DFT results

HSE06 gives the (110) surface plane of InPdPtZr [F4̄3m] (slab thickness = 6.9 Å) a theoretical band gap of 0.00 eV.